Computed values

Compound & Symmetry & System & Functional & Ionization energy [eV] \\
\hline
LiBaP(11$\bar{2}$0) surface & P$\bar{6}$m2 & 13.1 Å thick film & WC & 2.18 \\